First-principles data

crystal	symmetry	system	theory	result
rhombohedral Zr2InC	R-3m	neutral boron interstitial (B_i), 52 atoms/cell	HSE	DOS near E_F (about ±0.4 eV) 0.256 states/eV per atom
monoclinic Mg2Nb16C9	C2/m	pair in the middle configuration	GGA-PBEsol	DOS near E_F (about ±0.4 eV) 0.535 states/eV per atom; E_int of the pair (< 0 for attraction) -0.208 eV
orthorhombic NbSn5	Pmma	neutral oxygen interstitial (O_i), 24 atoms/cell	r²SCAN	DOS near E_F (about ±0.4 eV) 0.415 states/eV per atom
Ba2Rh3PdSb4	C222	Ge substituting for Sb (site 2 of 3), 1 in 12	r2SCAN+D3(BJ)-ATM	DOS near E_F (about ±0.4 eV) 0.618 states/eV per atom